First-principles data

P4S3I2 (space group P-1); r2SCAN+rVV10 shifted to the HSE06 gap; refractive index n (λ → ∞): 2.39; clamped-ion dielectric permittivity ε(∞): 5.73; index of refraction at 589 nm: 2.56; long-wavelength birefringence: 0.162; refractive-index anisotropy at 589 nm: 0.227; Abbe number: 9.5
Tl2ReCl2F4 (space group #12); r2SCAN+rVV10 shifted to the HSE06 gap; refractive index n (λ → ∞): 1.91; clamped-ion dielectric permittivity ε(∞): 3.64; index of refraction at 589 nm: 1.95; long-wavelength birefringence: 0.145; refractive-index anisotropy at 589 nm: 0.161; Abbe number: 30